Simulation summary

DFT-r2SCAN gives Ta3MoN2 [P3m1] (+3% biaxial strain in the (0001) plane, other dimensions held) a theoretical E_g of 0.00 eV.
v2-sregTM predicts that La2Pd2Tl [P4/mbm] (remark: doubtful) has a density of states within about 0.2 eV of the Fermi energy of 0.567 states/eV per atom.
DFT-HSE06 gives orthorhombic Cu6GeMg [#65] (atomic ordering with P4/mmm symmetry) a theoretical E_g of 0.00 eV.
PET-MAD-S 1.6 (machine-learned potential) predicts that rhombohedral Ba2Rh2Zn [#166] has a formation energy per atom of -0.39 eV/atom.
DFT-HSE06 gives orthorhombic Fe2Pt7 [#69] a theoretical E_g of 0.00 eV.
rVV10 gives rhombohedral CO14 [#166] an electron effective mass m* of 1.61 m₀.
RPA@r2SCAN gives tetragonal AlV3 [#123] a formation energy per atom of -0.15 eV/atom.
DFT-r2SCAN predicts that tetragonal Fe2MnPdPt2 [#123] has a ρ_calc of 12.91 g/cc, an average nearest-neighbour interatomic distance of 2.677 angstrom, a lattice constant a of 2.782 angstrom, a lattice parameter c of 11.03 angstrom and an average nearest-neighbor distance at the 12-coordinate Pd site of 2.714 angstrom.
DFT-HSE06 gives trigonal CsPRbSbZn2 [#164] a theoretical E_g of 0.43 eV.
PET-OMAD-S (machine-learned potential) gives tetragonal Al3MoRu4 [#123] a formation energy per atom of -0.55 eV/atom.
DFT (LDA) predicts that orthorhombic BaCu4Se3 [#63] has a density of states within about 0.4 eV of the Fermi energy of 0.070 states/eV per atom.
DFT-HSE06 predicts that rhombohedral AsLiRb5Sb [#160] (keeping the K5LiSbAs lattice) has a theoretical E_g of 1.28 eV.
DFT-r2SCAN gives W3Mo4 [Fmm2] (at 6 GPa) a cell volume per atom of 15.5 Å³ per atom.
HSEsol gives orthorhombic HgNa2S2SnTe2 [#42] a theoretical E_g of 0.61 eV.
DFT-r2SCAN predicts that hexagonal Co3Mn2Si [#194] has a speed of sound (shear waves, polycrystal) of 3.413 km s⁻¹ and a Debye temperature derived from elastic moduli of 492.3 K.
DFT-HSE06 predicts that trigonal Hf2S8SnTa [#156] (remark: doubtful: it includes the strain energy of another functional's geometry) has a formation energy per atom of -1.23 eV/atom.
DFT-HSE06 gives cubic AuNb6Ni [#200] a density of states within about 0.2 eV of the Fermi energy of 1.036 states/eV per atom, a modulus of rigidity (Hill average) of 83.17 GPa, a VRH-averaged elastic modulus E of 218.5 GPa, a C11 of 368.2 GPa, a C12 of 108.5 GPa and a C44 of 61.25 GPa.
HSE06+D3 gives 1T-stannic sulfide ([1-100], [11-20] shear strain component = +2.4%) a theoretical smallest direct gap of 2.806 eV, a reciprocal of the direction-averaged inverse hole effective mass of 0.551 m₀, a total energy per atom referenced to zero strain of 2.074 meV atom⁻¹ and a shear stress of 1.172 GPa. As measured, unstrained SnS2 (CdI2 type (C6), P-3m1) has a smallest direct gap of 2.88 eV (direct transition, optical absorption).
r2SCAN+SOC predicts that triclinic As3In4K4P [#1] has an electron effective mass m* of 0.21 m₀.
DFT-HSE06 gives tetragonal Mg4SrY3 [#123] a cell volume per atom of 29.8 Å³ per atom.
PBEsol+SOC predicts that tetragonal CoIr9Ru2 [#123] (biaxial ε_∥ = -2.4%, (001) plane) (remark: doubtful) has a net magnetic moment μ of 0.04 μ_B/atom.
RPA@r2SCAN predicts that Sc3Ga [Pm-3m] (remark: doubtful: it includes the strain energy of another functional's geometry) has a formation energy per atom of -0.30 eV/atom.
SCAN predicts that hexagonal Ca2CuP2Pd [#187] (biaxial ε_∥ = +2%, (0001) plane) has a density of states within about 0.2 eV of the Fermi energy of 0.270 states/eV per atom, a total energy per atom referenced to zero strain of 10.79 meV atom⁻¹ and a mean biaxial stress (tension positive) of 4.665 GPa.
DFT-r2SCAN predicts that cubic CSn2 [#225] has a ρ_calc of 6.587 g/cc, an average nearest-neighbour interatomic distance of 2.733 angstrom, a lattice constant a of 6.312 angstrom and an average nearest-neighbor distance at the 4-coordinate Sn site of 2.733 angstrom.
DFT-HSE06 predicts that rhombohedral Al5AsGa3P7 [#160] has a lattice constant a of 3.881 angstrom, a lattice parameter c of 76.07 angstrom, a ρ_calc of 3.192 g/cc, an average nearest-neighbour interatomic distance of 2.370 angstrom, a min. Ga–1NN distance of 2.369 angstrom and a longest Ga bond length in the first coordination shell of 2.374 angstrom.
DFT-PBEsol predicts that orthorhombic C2CaMn2 [#70] (magnetic moments reversed on every other (010) plane) has a net magnetic moment μ of 0.00 μ_B/atom.
DFT-PBEsol gives CsAg2OCl [P4/mmm] a ρ_calc of 5.646 g/cc, an average nearest-neighbour interatomic distance of 2.543 angstrom, a lattice constant a of 4.363 angstrom, a lattice parameter c of 6.182 angstrom and an average nearest-neighbor distance at the 2-coordinate Ag site of 2.181 angstrom.
DFT (LDA) predicts that trigonal Na2Nb2SSe3 [#156] has a reciprocal of the direction-averaged inverse hole effective mass of 0.696 m₀.
SevenNet-l3i5 (machine-learned potential) gives orthorhombic In2Ni3 [#70] (remark: without LO-TO splitting) an ω_max(Γ) of 250 1/cm.
DFT-r2SCAN predicts that MnP-type MoAs [Pnma] (+2% biaxial strain in the (001) plane, other dimensions held) has an average nearest-neighbour interatomic distance of 2.556 angstrom, a min. Mo–1NN distance of 2.556 angstrom and a longest Mo bond length in the first coordination shell of 2.726 angstrom.
BEEF-vdW predicts that rhombohedral Hg3Se2Te2Zn [#160] has a cell volume per atom of 33.1 Å³ per atom.
MACE-MPA-0 (machine-learned potential) predicts that tetragonal Ag8Cd [#139] has a C44 of 38.98 GPa, a ν_H of 0.358, a longitudinal sound velocity v_l (polycrystalline) of 3.357 km s⁻¹, a speed of sound (shear waves, polycrystal) of 1.579 km s⁻¹ and a Debye temperature derived from elastic moduli of 200.7 K.